With DFT (PBEsol), we obtain for a (112̄0)-oriented Cd₂HgSeTe₂ surface (P3m1) (9.0 Å film) an electron affinity (EA) of 4.32 eV.

With hybrid DFT (HSE06), we obtain for a (112̄0)-oriented ordered Sc₀.₂₅Al₀.₇₅N surface (P3m1) (4.8 Å film) an ionization energy of 5.38 eV.